Computed values

When the gas-phase oxidative addition MoHCp(CO)2 + CH4 → MoH2(CH3)Cp(CO)2 is calculated with transition-state theory with Eckart tunneling on r2SCAN-D4//ωB97X-D3(BJ) (remark: the same calculation in ωB97M-V missed its lab check on rates; may be far slower at low pressure), the log₁₀ of the second-order rate constant (cm³ molecule⁻¹ s⁻¹) in the infinite-pressure limit at 100 °C is -13.8, the log₁₀ of the second-order rate constant (cm³ molecule⁻¹ s⁻¹) in the infinite-pressure limit at 200 °C is -13.7, the log₁₀ of the second-order rate constant (cm³ molecule⁻¹ s⁻¹) in the infinite-pressure limit at 300 °C is -13.5 and the log₁₀ of the second-order rate constant (cm³ molecule⁻¹ s⁻¹) in the infinite-pressure limit at 400 °C is -13.4.

We ran optB86b-vdW on r2SCAN geometries on Y on Ti's site in TiSi2 (Fddd) (remark: not checked against measurements) and found that its heat of solution of yttrium (references: bulk Y and bulk Ti) is 1.95 eV.